DFT results

compound  case  functional  binding energy (positive if they attract) (Fermi level at mid-gap) [eV]  binding energy (positive if they attract) (Fermi level at the conduction band's bottom) [eV]  binding energy (positive if they attract) (between neutral defects) [eV]
ferroelectric orthorhombic HfO2  H(i)–Al(Hf) complex  HSE06  0.83  -0.02  5.30